DFT results

crystal	symmetry	functional	result
Cs3TlSe2O8	No. 164	DFT-HSE06	calculated bandgap 5.02 eV
C8H16Ba2O14	No. 2	r2SCAN+rVV10	conduction-band effective mass at 3° from the c axis 3.9 mₑ
keatite (silicon dioxide)	No. 96	DFT-r2SCAN	ΔE(VB1–VB2) 0.00 eV
SnGa4Zn	No. 191	DFT-r2SCAN	unscreened plasma energy of the conduction electrons 8.96 eV; lowest bare plasma energy over all polarisations 6.70 eV; lowest-energy plasmon 13.40 eV; quasi-static Q_LSPR (−ε_1/ε_2) at 633 nm 2.6; α_s (opaque sample) 10 %; T_vis of a 10 nm film 11 %
KFrI2	No. 166	r2SCAN+rVV10	zz component of the I electric-field-gradient tensor in its principal axis system 0.049 ×10²¹ V/m²; asymmetry parameter η of the I EFG tensor 0.00; I quadrupolar coupling constant C_Q (absolute value) 0.811 MHz; maximum iodine nuclear quadrupole resonance (NQR) frequency 0.243 MHz
NpInRb2Br6	No. 14	r2SCAN+U	magnetic moment per atom 0.40 μB per atom
RhCa4Sb	No. 15	DFT-r2SCAN	formation enthalpy -0.67 eV atom⁻¹
SnZnSrF6	No. 149	DFT-r2SCAN	hole effective mass m_h* in the (001) plane 1.3 mₑ; hole effective mass along the c axis 1.4 mₑ